Computed values

RbBrCl2 (space group P63/mmc); PET-MAD-S 1.6 (machine-learned potential) (remark: without LO-TO splitting); top optical phonon 272 cm-1
Zr2Pb2CGe3 (space group Pmm2); DFT-r2SCAN (remark: without LO-TO splitting); top optical phonon 570 cm-1